Formula  Symmetry  Case  Method  Result
BiSbO₃(0 1 0) slab  Pnnm, no. 58  Bi termination above O  r2SCAN+rVV10  vertical relaxation of surface bismuth (negative towards the centre of the slab) 0.03 Å
AlVSbO₆(1 0 0) slab  P4₂nm, no. 102  3 O termination above AlVSb  r2SCAN+U  vertical relaxation of surface oxygen (negative towards the centre of the slab) 0.10 Å